Computed values

* 1T-SiTe2: LDA electronic DOS in a window of about ±0.4 eV centered on the Fermi energy 0.493 states/eV per atom
* ilmenite-type CaSnO3, Mg substituting for Ca, on 1 of 14 sublattice sites: r²SCAN cell length a 5.489 Å, unit cell dimension c 15.21 Å, ⟨d⟩ from the doped site to its 6 NNs 2.244 Å, ΔV_atom/V_atom -1.083 %
* B6N3P2As (P3m1), neutral N-on-P antisite (site 2 of 2), 48-atom cell, from the pure elements: r2SCAN+SOC (remark: doubtful: it includes the strain energy of another functional's geometry) defect formation energy -1.02 eV
* CaAuGa (Imm2), (100) surface, 9.0 Å film: r²SCAN surface formation energy 1.03 J m-2
* intermetallic Ta2IrAl3 (P63/mmc, #194), neutral Ir antisite on the Ta site, calculated in a cell of 36 atoms: r²SCAN electronic DOS in a window of about ±0.4 eV centered on the Fermi energy 0.462 states/eV per atom
* Sr2CaPbS4 (P2/m), neutral Ca-on-Sr antisite (site 1 of 2), 32-atom cell: LMBJ computed maximum bandgap in the neighbourhood of the Fermi energy 3.186 eV, computed electronic gap between occupied and empty levels 3.186 eV
* intermetallic Hf4RhAu (P4/mmm, #123), neutral vacant Hf site (12-fold site), calculated in a cell of 24 atoms: r²SCAN mean radial shift ⟨Δr⟩ of the defect's first neighbours (negative if inward) -0.046 Å, maximum host-atom displacement 0.121 Å
* TaW3S4Se4 (Cm, #8), Sb substituting for Se (site 4 of 4), on 1 of 8 sublattice sites: rVV10 ΔE_sub 1.92 eV
* A15 Cr3Rh, Ti substituting for Cr, on 1 of 24 sublattice sites: MACE-MPA-0 (machine-learned potential) ΔE_sub -0.98 eV
* TiPd6In (P4/mmm), Mn substituting for Ti, 1 in 4: r2SCAN+rVV10 electronic DOS in a window of about ±0.4 eV centered on the Fermi energy 0.594 states/eV per atom, spin polarization around the Fermi energy 2.33 %, total magnetic moment per cell 4.533 μ_B, maximum local spin moment 4.276 μ_B
* intermetallic HfZrMnFe (F-43m, #216), neutral Zr antisite on the Mn site, supercell size: 32 atoms, reference: pure elements: PBEsol defect formation energy 1.70 eV
* intermetallic Ir4CuAlGa2 (Amm2, #38): r2SCAN+SOC (remark: doubtful: it includes the strain energy of another functional's geometry) Ir4CuGa3–Ir4CuAl3 mixing energy (I4/mmm endmembers as reference) 2.788 meV atom⁻¹
* Ga2S2Te (I41md, #109), Sn substituting for Te, on 1 of 6 sublattice sites: PBEsol computed maximum bandgap in the neighbourhood of the Fermi energy 0.719 eV, computed electronic gap between occupied and empty levels 0.474 eV
* CaZnHf2N4 (calcium zinc hafnium nitride) (Cmcm, #63), In substituting for Zn, on 1 of 4 sublattice sites: r²SCAN cell length a 3.261 Å, b 10.95 Å, unit cell dimension c 11.54 Å, ⟨d⟩ from the doped site to its 4 NNs 2.089 Å, ΔV_atom/V_atom 3.002 %
* intermetallic Nb8Co (I4/mmm, #139): PET-OMat-S (machine-learned potential) compression modulus 178 GPa
* In2GeTe (I-42d), (110) surface, 4.5 Å film: HISS computed VBM–CBM gap 1.96 eV
* NbW3Se5Te3 (Cm, #8): r2SCAN-L electronic DOS in a window of about ±0.4 eV centered on the Fermi energy 0.433 states/eV per atom
* InPS2Se2 (C2, #5): r²SCAN cell length a 8.308 Å, b 9.282 Å, unit cell dimension c 5.811 Å, theoretical density 3.781 g/cm3, avg. NN distance rNN 2.180 Å, P–neighbour distance averaged over the 4 closest atoms 2.128 Å
* Rb2Co2NiS4 (Fmmm), Fe substituting for Ni, 1 in 4: r2SCANh total magnetic moment per cell 10 μ_B
* intermetallic ScZrNi4Al2 (P-6m2, #187): mBEEF electronic DOS in a window of about ±0.4 eV centered on the Fermi energy 0.628 states/eV per atom
* HfTaN2 (hafnium tantalum nitride) (P-3m1, #164), (10-10)-oriented surface, t_film = 7.7 Å: PBEsol work function φ 4.11 eV
* intermetallic Ru2Co5Ni3 (P3m1, #156), Fe substituting for Co (next to 9 Co and 3 Ru), 20% Fe substitution: HSEsol electronic DOS in a window of about ±0.4 eV centered on the Fermi energy 0.548 states/eV per atom, spin polarization around the Fermi energy -41.36 %, maximum local spin moment 3.263 μ_B
* InGaP2 (indium gallium phosphide) (Cm, #8): PBEsol (remark: doubtful) average high-frequency dielectric constant 11.19, static refractive index n(0) averaged over directions 3.345
* intermetallic LiNbFeSn (F-43m, #216), (110)-oriented surface, t_film = 6.5 Å: r2SCAN+rVV10 net spin moment 0.17 μ_B/atom
* BeCdGe2As4 (I-4, #82): HSE06 computed maximum bandgap in the neighbourhood of the Fermi energy 1.016 eV, computed electronic gap between occupied and empty levels 1.016 eV
* La3Ta2N6 (lanthanum tantalum nitride), (101) film, ca. 12 Å thick, outermost tantalum exchanged for chromium: PBEsol electronic DOS in a window of about ±0.2 eV centered on the Fermi energy 0.215 states/eV per atom, spin polarization around the Fermi energy 58.01 %, maximum local spin moment 1.499 μ_B
* Au5Ag2Zn5 (C2/m), Pd substituting for Au (next to 4 Ag, 2 Au and 6 Zn), 1 in 15: HSE06 ΔE_sub -0.78 eV
* In2S3 (indium sulfide) (R-3c, #167), Fe substituting for In, on 1 of 16 sublattice sites: GAM total magnetic moment per cell 5.004 μ_B, maximum local spin moment 3.724 μ_B
* intermetallic Sc3RuAg2 (P4/mmm, #123), neutral vacant Ru site, calculated in a cell of 24 atoms: HISS electronic DOS in a window of about ±0.4 eV centered on the Fermi energy 0.507 states/eV per atom
* intermetallic TiCo3 (P63/mmc, #194): PBEsol+DMFT maximum PM-phase persistent d-shell moment 0.405 μ_B, maximum equal-time d-shell moment 1.617 μ_B, mass enhancement factor 1.669
* In2SeS (Pmn21, #31): r2SCAN+D4 (remark: doubtful: it relaxed to a cell whose proportions differ from the given one's by over 8%) electron effective mass 0.27 m_e
* Pt2Ni2Cu2Al9 (P-3m1), Ga substituting for Al (next to 6 Ni), 1 in 27: r2SCAN+SOC (remark: doubtful: it includes the strain energy of another functional's geometry) ΔE_sub 0.43 eV